First-principles data

- Li2MgRu (space group Fm-3m): r2SCAN meta-GGA formation energy per atom 0.30 eV/atom
- thenardite (Na2SO4) (space group Fddd): r2SCAN meta-GGA formation energy per atom -1.97 eV/atom [experiment: formation enthalpy -333.5 kcal/mol (298 K)]
- chernovite (yttrium arsenate): HSE06 hybrid DFT formation energy per atom -2.50 eV/atom
- AuSrSb (space group P63/mmc): r²SCAN+rVV10 formation energy per atom -1.00 eV/atom